First-principles data

| Compound | Space group | Method | Nearest neighbours (Zn–F) [Å] | Nearest neighbours (Li–F) [Å] | Nearest neighbours (Hg–F) [Å] |
|---|---|---|---|---|---|
| ZnHgLi2F8 | C2/m, No. 12 | DFT-r2SCAN | 1.88 | 1.90 | 2.01 |